First-principles data

C interstitial at the 53° asymmetric GB (12 -10 -2 3)/(-4 -6 10 13) in hcp Ru, 123 sites prescreened with a machine-learned potential, this one at rank 50 from the most stable, 0.77 solute atoms per square nanometre | RPBE (remark: not checked against measurements) | segregation energy vs. lowest-energy bulk site in Ru (E$_{seg}$ < 0: bound) -0.35 eV